DFT results

Na(110) on Ti-ended Ti2AlN(0001) (211 MAX structure) by r²SCAN+rVV10 → ideal work of separation 1.41 J m⁻², work of adhesion (capped at twice the metal surface energy) 0.53 J m⁻², wetting angle θ 0 deg, separation between the metal and substrate slabs 2.85 Å
platinum silicide (101)/diiridium phosphide (110) by r²SCAN+rVV10 → ideal work of separation 3.65 J m⁻², shortest nearest-neighbour distance across the interface 2.33 Å, ΔΦ (PtSi relative to Ir2P) -0.07 eV
R-3m NaRhO2(0001) on I-4 InPS4(100) by r²SCAN+rVV10 → ideal work of separation 0.68 J m⁻², shortest nearest-neighbour distance across the interface 2.86 Å, interface dipole potential -3.10 eV
Fm-3m ThP(100) on P42/nmc ZrO2(001) by r²SCAN+rVV10 (remark: this method failed a lab check: work of separation) → ideal work of separation 1.11 J m⁻²